Sc6SbS5 (C2/m)
functional: r2SCAN
second-order elastic constant C44: 73.7 GPa
second-order elastic constant C55: 77.1 GPa
second-order elastic constant C66: 55.5 GPa
second-order elastic constant C15: -27.9 GPa
second-order elastic constant C25: 27.6 GPa
second-order elastic constant C35: -0.9 GPa

Ba4(HF2)(PF6)3F4 (P-1)
functional: r2SCAN
second-order elastic constant C44: 13.4 GPa
second-order elastic constant C55: 9.2 GPa
second-order elastic constant C66: 13.5 GPa
second-order elastic constant C14: 0.2 GPa
second-order elastic constant C15: -1.9 GPa
second-order elastic constant C16: 2.3 GPa

YMgGe (Pnma)
functional: r2SCAN
second-order elastic constant C11: 132 GPa
second-order elastic constant C12: 46.2 GPa
second-order elastic constant C13: 44.0 GPa
second-order elastic constant C22: 140 GPa
second-order elastic constant C23: 37.5 GPa
second-order elastic constant C33: 114 GPa

Rh2CuIn (Fm-3m)
functional: r2SCAN
second-order elastic constant C11: 222 GPa
second-order elastic constant C12: 169 GPa
second-order elastic constant C44: 101 GPa

CrRh3Zn2 (P4/mmm)
functional: r2SCAN
second-order elastic constant C11: 257 GPa
second-order elastic constant C12: 165 GPa
second-order elastic constant C13: 175 GPa
second-order elastic constant C33: 250 GPa
second-order elastic constant C44: 123 GPa
second-order elastic constant C66: 126 GPa

Zr2Te3 (R-3)
functional: r2SCAN+rVV10
second-order elastic constant C15: 5.0 GPa

C15H9BrCl2O (P-1)
functional: r2SCAN+rVV10
second-order elastic constant C44: 5.0 GPa
second-order elastic constant C55: 4.3 GPa
second-order elastic constant C66: 5.9 GPa
second-order elastic constant C14: 1.1 GPa
second-order elastic constant C15: 0.5 GPa
second-order elastic constant C16: -0.5 GPa

Nd2Fe2Si2C (C2/m)
functional: r2SCAN
second-order elastic constant C46: 6.0 GPa

Y4TeSe5 (C2/m)
functional: r2SCAN+rVV10
second-order elastic constant C44: 33.5 GPa
second-order elastic constant C55: 17.0 GPa
second-order elastic constant C66: 23.5 GPa
second-order elastic constant C15: -2.2 GPa
second-order elastic constant C25: -5.7 GPa
second-order elastic constant C35: -11.9 GPa

huntite-type terbium ferroborate
functional: r2SCAN+U
second-order elastic constant C11: 342 GPa
second-order elastic constant C12: 188 GPa
second-order elastic constant C13: 111 GPa
second-order elastic constant C33: 219 GPa
second-order elastic constant C44: 50.1 GPa
second-order elastic constant C14: 29.2 GPa

AuGeF6 (P-1)
functional: r2SCAN+rVV10
second-order elastic constant C24: 6.6 GPa
second-order elastic constant C25: -11.4 GPa
second-order elastic constant C26: -1.8 GPa
second-order elastic constant C34: -10.1 GPa
second-order elastic constant C35: 7.3 GPa
second-order elastic constant C36: -3.3 GPa

BaYAgS3 (P21/m)
functional: r2SCAN+rVV10
second-order elastic constant C44: 31.4 GPa
second-order elastic constant C55: 24.0 GPa
second-order elastic constant C66: 41.9 GPa
second-order elastic constant C15: -9.5 GPa
second-order elastic constant C25: 1.5 GPa
second-order elastic constant C35: 0.3 GPa